Calculated properties

r2SCAN+rVV10 run on Ge8VAs7Te20 in Cm (remark: the magnetic order is undecided) finished: net moment = 0.06 μB/atom
r²SCAN run on Ta2SrNaO6 (310) surface in Cmmm finished: adsorption energy of F by r2SCAN = -3.031 eV
r2SCAN+rVV10 run on InSb2Se4 in R-3m finished: net moment = 0.00 μB/atom
HSE run on CdBeSi2P4 in I-42m finished: calculated least direct gap = 1.46 eV
r²SCAN run on K10O3I4 in I4/mmm finished: net moment = 0.00 μB/atom
HSE run on MgCu2SiSe3S in Pmn21 finished: calculated least direct gap = 2.46 eV
r2SCAN+U+rVV10 run on Ni3Si2O9H4 in P31m finished: energy of formation = -1.84 eV/atom
r²SCAN run on Tc2TaZr (331) surface in Fm-3m finished: work function = 4.00 eV
r2SCAN+rVV10 run on AgHf2 (001) surface in I4/mcm finished: work function = 4.09 eV
r²SCAN run on Rh3Fe4 (40-1) surface in C2/m finished: work function = 4.63 eV
derived from HSE06, and from the study of self-trapping (r2SCAN, with the carrier's self-interaction removed), with any spin-orbit correction run on BeZnSi2N4 in I-4 finished: calculated band gap, with any spin-orbit shift, less the depth of the self-trapped hole's level = 4.16 eV
r²SCAN run on InLa3O6 (110) surface in Cmc21 finished: surface energy = 0.80 J/m2
r2SCAN+rVV10 run on VNa2F5 in P21/c finished: shear modulus = 23 GPa, Young's modulus = 61 GPa
r²SCAN run on SnBa3O4 in P21/c finished: density = 5.79 g/cm³, energy above competing phases = 60 meV/atom, cohesive energy = 5.06 eV/atom
r²SCAN run on MoIr3Cs12F28 in Immm finished: volume = 20.6 Å³/atom
r2SCANh run on SnZn16Ge8Si7N32 in P1 finished: calculated band gap = 3.69 eV
r²SCAN run on MoY6O12 (21-31) surface in R-3 finished: surface energy = 0.95 J/m2
r²SCAN run on Hf5NbN6 in C2/m, (10-1) surface finished: surface energy = 1.61 J/m2
r²SCAN run on Ga5Pr3O12 garnet (remark: 4f moments left out) finished: net moment = 0.00 μB/atom
r2SCAN+U run on MnH2P2O7 in C2/c, neutral Mn-site vacancy finished: change of the net moment by a vacancy = 3.89 μB
r²SCAN run on TlPt5Ac7 in Cmcm finished: density = 10.74 g/cm³, energy above competing phases = 7 meV/atom, cohesive energy = 5.32 eV/atom, states at Fermi level = 0.61 per eV per atom
HSEsol run on Ba7CaAs16S32 in P1 finished: calculated band gap = 2.69 eV
r²SCAN run on Hf2YN3 (10-10) surface in P63mc finished: surface energy = 1.87 J/m2
r2SCAN+rVV10 run on zinc-blende BeSe in F-43m finished: density = 4.26 g/cm³, cohesive energy = 4.23 eV/atom; vs experiment: density 4.315 g/cm³ (sphalerite), cohesive energy 725 kJ/mol, or 3.76 eV per atom (heats of formation)
r²SCAN run on Sb3AsS6 in Pmc21, temperature: 300, carriers: electrons, doping: 19 finished: ratio of the best axis's peak power factor with electrons at 300 K by AMSET to the worst axis's at that doping = 8.7, peak figure of merit with electrons at 300 K for an assumed lattice = 0.16, electrons' deformation potential = 2.9 eV, electronic permittivity, as AMSET was given it = 11.5
r²SCAN run on Ga3CoSc3 in C2/m finished: volume = 18.3 Å³/atom
r²SCAN run on Ta5Sr2O9 in P4/mmm finished: bulk modulus = 213 GPa
HSEsol run on Mg7HgCd8Te4Se12 in P1 finished: volume = 28.5 Å³/atom
r²SCAN run on Ni6W7 in R-3m finished: bulk modulus = 298 GPa
r²SCAN run on Al2Sr3O6 in R3c, neutral O-site vacancy, O-rich finished: defect formation energy = 6.22 eV
r²SCAN run on Ta4Nb2C5 in C2/m, dilute Ag solute finished: heat of solution of Ag = 3.39 eV, heat of solution of Ag at saturation = 3.39 eV, change of volume by one atom of Ag = 4.9 Å³
r²SCAN run on TlCu2Sm2 (201) surface in P4/mbm (remark: on (201)) finished: barrier to splitting gaseous H2O in r2SCAN = 0.00 eV